Formula; Case; Functional; Remark; E(slab with both reactants co-adsorbed) − E(slab) − ΣE(isolated molecules) [eV]
β-Si3N4(0001) (NH2: 6.0 nm⁻², NH: 6.0 nm⁻²); "etch step (*N)2(*NH)SiF + HF(g) + H2O(g) → (*N)2SiF2···*NH2 + H2O(g) (HF adding across the Si-N back bond (to *NH), with H2O as the proton's relay; biaxially strained by -2%), 1.44 nm² surface cell"; r2SCAN+rVV10; not checked against measurements; -1.38